[r2SCAN+rVV10] bare monoclinic HfO2(001), surface Hf atom (bonded to 6 O; 0.9 Å below the adsorbate-free surface's top heavy atom) beside reacted SiMe3(NHSiMe3) (split into C3H10NSi (on Hf) and C3H9Si (on O)), coverage 0.95 per nm² (remark: the surface is metastable, as it has a lower form; other products may be lower): minimum bond distance r_min(Hf–O) = 2.03 Å, maximum bond distance r_max(Hf–O) = 2.27 Å